First-principles data

Formula & Case & Method & Remark & Initial-state O 1s binding-energy shift (relative to its element's mean in the defect-free film) [eV] & Initial-state O 1s binding-energy shift (relative to the same atom without the defect) [eV] \\
\hline
amorphous InGaZnO$_{4}$ & O atom (bonded to 3 In and 1 Ga; 3.13 Å from the defect) at interstitial H (charge -1; as H on metal; nearest metals Zn at 1.7 Å, Ga at 1.7 Å, Ga at 3.1 Å, In at 3.4 Å and In at 3.4 Å) & r²SCAN & not checked against measurements; a learned potential made the glass; usually not the lowest form at this charge; includes a lasting rearrangement of the glass; without the cell's charged background, about 0.2 eV higher per unit of positive charge; with the core hole its sign may differ & 0.20 & -0.09 \\